Crystal & Symmetry & Method & Remark & Result \\
\hline
Zr3Rh4Ge4 & Immm & DFT (r2SCAN) & - & formation energy per atom -0.90 eV atom⁻¹ \\
Mn2(PO4)Cl & Pna21 & r2SCAN+U & - & shear modulus μ 28.6 GPa; modulus of elasticity 76.5 GPa; lateral contraction ratio ν 0.34; ρ$_{calc}$ 3.51 g/cm^3; modulus of hydrostatic compression 77.4 GPa; universal elastic anisotropy index 0.16 \\
monoclinic Br$_4$Cl$_2$Rb$_2$Ru & C2/m, monoclinic & r2SCAN+rVV10 shifted to the HSE06 gap & - & calculated onset energy in excess of the band gap E$_g$ 0.55 eV; optical absorption edge at 10 μm⁻¹ (direct transitions only) 2.76 eV; direct contribution to the absorption coefficient at 589 nm 0.27 per μm; limiting efficiency of a 0.5-micrometre-thick solar cell based on the direct absorption spectrum 17.8 % \\
RuGa6 & Cmcm & DFT (r2SCAN) & - & Fermi-level DOS projected onto Ru 4d orbitals (per eV per Ru atom) 0.31; Fermi-level DOS projected onto Ga 4s orbitals (per eV per Ga atom) 0.066; Fermi-level DOS projected onto Ga 4p orbitals (per eV per Ga atom) 0.12 \\
monoclinic B$_{12}$H$_{12}$Li$_2$ & P2$_1$/c, monoclinic & hybrid DFT (HSE06) & - & calculated minimum direct energy gap 6.88 eV; calculated band gap including spin-orbit coupling 6.88 eV \\
monoclinic As$_3$Se$_4$Y$_8$ & C2/m, monoclinic & r2SCAN+rVV10 & - & average Bader charge of Y 1.58 e; average Bader charge of As -2.04 e; average Bader charge of Se -1.64 e \\
trigonal Ag$_2$CaSrZn$_2$ & P$\bar{3}$m1, trigonal & DFT (r2SCAN) & - & distance between the nearest silver and zinc atoms 2.64 Å; distance between the nearest calcium and zinc atoms 3.18 Å; distance between the nearest strontium and silver atoms 3.46 Å \\
tetragonal Be$_{12}$Pd & I4/mmm, tetragonal & DFT (r2SCAN) & - & formation energy per atom -0.06 eV atom⁻¹ \\
monoclinic Al$_5$Co$_4$Si & C2/m, monoclinic & DFT (r2SCAN) & - & unscreened free-carrier plasma energy ħω_p 4.33 eV; minimum unscreened plasma energy over polarizations 3.83 eV; lowest plasmon frequency 18.93 eV; localized surface plasmon resonance quality factor −ε$_1$/ε$_2$ at 633 nm 0.38; solar absorptance of an opaque sample 43 %; luminous transmittance T$_{lum}$ for a 10 nm thin film 43 % \\
orthorhombic Al$_{10}$Fe$_2$Mg & Cmcm, orthorhombic & DFT (r2SCAN) & metallic, and in good metals electrons carry most of the heat & K/G 1.51; v$_l$ 7.25 km s⁻¹; shear sound velocity 4.30 km s⁻¹; average speed of sound 4.76 km s⁻¹; Debye characteristic temperature 572 K; minimal lattice thermal conductivity (k$_{min}$) 1.4 W/(m·K) \\
orthorhombic P$_3$Rh$_5$Sr & Cmcm, orthorhombic & DFT (r2SCAN) & - & average Bader charge of Sr 1.45 e; average Bader charge of Rh -0.17 e; average Bader charge of P -0.21 e \\
C18H9BF10N2 & P-1 & r2SCAN+rVV10 & - & average Bader charge of C 0.37 e; average Bader charge of H 0.09 e; average Bader charge of B 2.04 e; average Bader charge of N -1.41 e; average Bader charge of F -0.68 e \\